Formula; Case; Theory; Remark; net GPC (Mo, 400 °C) [atoms/nm²]
two-step (AB) thermal ALD of Mo on single-crystal Mo(110), A = MoOCl4, B = CO; doses: 10 Pa for 2 s then 100 Pa for 10 s, with 5 s purges; a mean-field microkinetic model on RPBE//rev-vdW-DF2 (worse than guessing on published processes); "this model missed its lab check; saturation is unsure, as dense layers rebuild the surface; no growth of Mo; that may be false, as this functional puts deposition too far uphill"; 0.00